DFT results

Task: estimate the PBE result for NdRh2Si2 (No. 139).
Answer: density of states within about 0.2 eV of the Fermi energy 0.471 states/eV per atom

Q: What does PBE give for Ta2CrSi6 (No. 21)?
A: The density of states within about 0.2 eV of the Fermi energy is 0.387 states/eV per atom.

Q: What does rev-vdW-DF2 give for a CaYAgGe(100) slab (No. 12) (t_film = 11.0 Å)?
A: The density of states within about 0.2 eV of the Fermi energy is 0.631 states/eV per atom.

Q: What does PBEsol give for a LaTh3Zn2(110) slab (No. 42) (t_film = 4.8 Å) (remark: doubtful)?
A: The density of states within about 0.2 eV of the Fermi energy is 1.375 states/eV per atom.

Task: estimate the revPBE result for L11 NiCu (remark: doubtful).
Answer: density of states within about 0.2 eV of the Fermi energy 0.897 states/eV per atom

Task: estimate the PBE result for the (111) surface of Al (Fm-3m) (20.9 Å film).
Answer: density of states within about 0.2 eV of the Fermi energy 0.371 states/eV per atom

Q: What does r2SCAN give for RuGeO4 (No. 65)?
A: The density of states within about 0.2 eV of the Fermi energy is 0.450 states/eV per atom.

Q: What does r2SCAN give for CsCl-type SiCo?
A: The density of states within about 0.2 eV of the Fermi energy is 0.259 states/eV per atom, the average Fermi velocity is 4.701 10⁵ m/s, the electron spin polarization in an energy window around E_F is -28.61 % and the largest on-site spin moment is 0.988 μB.

Task: estimate the PBEsol result for a Cu3Au-type HfIr3(111) slab (t_film = 4.5 Å).
Answer: density of states within about 0.2 eV of the Fermi energy 0.791 states/eV per atom

Task: estimate the r2SCAN result for a Mn2SiGe(001) slab (No. 4) (t_film = 4.6 Å).
Answer: density of states within about 0.2 eV of the Fermi energy 0.524 states/eV per atom, electron spin polarization in an energy window around E_F -12.96 % and largest on-site spin moment 3.216 μB

Task: estimate the optB88-vdW result for the (11-20) surface of MoRu (P-6m2) (5.5 Å film).
Answer: density of states within about 0.2 eV of the Fermi energy 1.123 states/eV per atom

Task: estimate the PW91 result for the (100) surface of WRuO4 (Cmmm) (10.2 Å film).
Answer: density of states within about 0.2 eV of the Fermi energy 0.681 states/eV per atom

Q: What does PBE give for an AlCu(11-20) slab (No. 166) (t_film = 7.0 Å)?
A: The density of states within about 0.2 eV of the Fermi energy is 0.331 states/eV per atom.

Q: What does PBEsol give for the (110) surface of Nb (Im-3m) (14.0 Å film)?
A: The density of states within about 0.2 eV of the Fermi energy is 1.434 states/eV per atom.

Q: What does SCC-DFTB (tight binding) give for a hexagonal close-packed metallic silver(10-10) slab (t_film = 12.3 Å)?
A: The density of states within about 0.2 eV of the Fermi energy is 0.339 states/eV per atom.

Task: estimate the r2SCAN result for a (111) film of elemental ruthenium (Ru) (≈13-Å-thick layer).
Answer: density of states within about 0.2 eV of the Fermi energy 1.179 states/eV per atom